{"compound": "Si hopping along Si⁰-Si³⁺-O at a Si(110)/SiO2 interface, model A (entry 8: Si-Si 2.34 Å, Si-O-Si 134°)", "method": "PET-MAD (a learned potential)", "reaction energy of the hop [eV]": -0.418, "migration energy [eV]": 0.35}
{"compound": "Pd hopping along Si³⁺-Si³⁺-O at a Si(001)/SiO2 interface, model B (entry 1: Si-Si 2.26 Å, Si-O-Si 123°) at +2.0% strain", "method": "r2SCAN (VASP, on a learned potential's structure)", "reaction energy of the hop [eV]": 1.23, "migration energy [eV]": 1.58}
{"compound": "B migration along Si²⁺-O-Si⁴⁺ at the Si(001)/SiO₂ interface (model B, across site 21, Si-O-Si angle 150°)", "method": "HSE06 (VASP, on a learned potential's structure)", "reaction energy of the hop [eV]": 0.355, "migration energy [eV]": 0.575}
{"compound": "Ge hopping along Si⁰-Si²⁺-O at a Si(001)/SiO2 interface, model A (entry 3: Si-Si 2.40 Å, Si-O-Si 126°) at +0.6% strain", "method": "PET-MAD (a learned potential)", "reaction energy of the hop [eV]": 0.0186, "migration energy [eV]": 0.797}
{"compound": "Na hopping along O-Si⁴⁺-O at a Si(001)/SiO2 interface, model B (around 15: Si-O-Si 143° and 135°) at -1.5% strain with charge +1", "method": "HSE06 (CP2K, on a learned potential's structure)", "reaction energy of the hop [eV]": -1.17, "migration energy [eV]": 0.0175}
{"compound": "carbon atom moving along the Si⁰–Si²⁺–NH pathway (O replaced by NH) in model A of the interface between (001) silicon and SiO₂ (entry 47, with Si–Si distance 2.36 Å and Si–O–Si angle 147°) under an applied strain of -2.0%", "method": "PET-MAD (a learned potential)", "reaction energy of the hop [eV]": 1.60, "migration energy [eV]": 2.26}
{"compound": "interfacial Tl migration in Si(001)/SiO₂ at ε = +5.0% (model A, O–Si⁴⁺–O path around site 30, θ(Si–O–Si) = 161° and 154°)", "method": "PET-MAD (a learned potential)", "reaction energy of the hop [eV]": 0.0909, "migration energy [eV]": 0.296}
{"compound": "P diffusion along the Si⁰–Si³⁺–NH pathway (NH in place of O) at the Si(110)/SiO₂ interface (model A, entry 43, Si–Si bond length 2.37 Å, Si–O–Si bond angle 145°) under +1.5% strain", "method": "r2SCAN (CP2K, relaxed, test path: True)", "reaction energy of the hop [eV]": 1.09, "migration energy [eV]": 2.78}
{"compound": "Li migration path Si(0)-Si(+2)-O at the SiO₂-on-Si(001) interface (model A, entry 12, Si-Si spacing 2.33 Å, Si-O-Si angle 138 deg)", "method": "r2SCAN (VASP, relaxed)", "reaction energy of the hop [eV]": -0.954, "migration energy [eV]": 0.242}
{"compound": "S hopping along Si⁰-Si¹⁺-O at a Si(110)/SiO2 interface, model D (entry 57: Si-Si 2.41 Å, Si-O-Si 152°) at +3.0% strain", "method": "HSE", "reaction energy of the hop [eV]": 2.89, "migration energy [eV]": 3.67}
{"compound": "Si hopping along Si⁰-C(for Si²⁺)-O at a Si(111)/SiO2 interface, model A (entry 66: Si-Si 2.35 Å, Si-O-Si 148°) at +1.4% strain", "method": "PET-MAD (a learned potential)", "reaction energy of the hop [eV]": -2.45, "migration energy [eV]": 1.84}
{"compound": "O jump along Ge–CH₂–Si(IV) (substitutional Ge at one Si(IV) site and CH₂ at the O site) in amorphous SiO₂ with an oxygen-vacancy defect (across 44: Si–O–Si = 162°)", "method": "PET-MAD (a learned potential)", "reaction energy of the hop [eV]": -0.251, "migration energy [eV]": 2.55}